Simulation summary

Crystal & Case & Method & Remark & Static dielectric constant perpendicular to c at fixed strain & κ33 (static, fixed strain) \\
\hline
wurtzite GaN with Li on 8.33% of the cation sites and Hf on 16.7% of the cation sites & stress-free, one quasi-random Ga36Hf8Li4N48 cell & hybrid DFT (HSE06) & not checked against measurements & 10.14 & 12.07 \\
wurtzite AlN with Er on 33.3% of the cation sites & stress-free, one quasi-random Al32Er16N48 cell & DFT-LDA & - & 10.14 & 13.28 \\
wurtzite AlN co-doped with Ca (8.33% of cation sites) and Si (8.33% of cation sites) & (0001) film, εxx = εyy = 0%, single SQS cell (Al40Ca4Si4N48) & DFT (PBEsol) & not checked against measurements & 8.93 & 10.65 \\
wurtzite AlN co-doped with Mg (16.7% of cation sites) and Ti (16.7% of cation sites) & unstressed, disorder represented by a single Al32Mg8Ti8N48 quasirandom cell & r2SCAN+rVV10 & - & 9.32 & 11.67 \\
wurtzite ZnO with 16.7% Mg on the cation sublattice & (0001) film, εxx = εyy = +1%, single SQS cell (Zn40Mg8O48) & r2SCAN+rVV10 & not checked against measurements & 8.07 & 9.09 \\
wurtzite GaN doped with Hf (12.5% of cation sites), charge-compensated by cation vacancies (4.17% of cation sites) & unstressed, disorder represented by a single Ga40Hf6N48 quasirandom cell & hybrid DFT (HSE06) & not checked against measurements & 9.78 & 15.38 \\
wurtzite AlN with 12.5% B on the cation sublattice & unstressed, disorder represented by a single Al42B6N48 quasirandom cell & DFT-LDA & - & 8.56 & 10.02 \\
wurtzite GaN with 16.7% Yb on the cation sublattice & unstressed, disorder represented by a single Ga40Yb8N48 quasirandom cell & DFT (PBEsol) & not checked against measurements & 10.72 & 12.54 \\
wurtzite AlN co-doped with B (4.17% of cation sites) and La (4.17% of cation sites) & unstressed, disorder represented by a single Al44B2La2N48 quasirandom cell & r2SCAN+rVV10 & - & 9.07 & 10.60 \\
wurtzite AlN with Mg on 16.7% of the cation sites and Si on 16.7% of the cation sites & (0001) film at +3% biaxial strain, one quasi-random Al32Mg8Si8N48 cell & DFT-LDA & not checked against measurements & 9.10 & 10.51 \\
wurtzite AlN with Sc on 25% of the cation sites & (0001) film at +2% biaxial strain, one quasi-random Al36Sc12N48 cell & DFT (PBEsol) & not checked against measurements & 9.89 & 14.54 \\
wurtzite AlN with Mg on 16.7% of the cation sites and Hf on 16.7% of the cation sites & (0001) film at +1% biaxial strain, one quasi-random Al32Mg8Hf8N48 cell & r2SCAN+rVV10 & not checked against measurements & 9.03 & 12.59 \\